Calculated properties

revPBE gives La4Hf3ZrO14 in R-3m (remark: doubtful: it includes the strain energy of another functional's geometry) an alloy formation enthalpy from the Fd-3m parent compounds La2Zr2O7 and La2Hf2O7 of 0.134 meV/atom.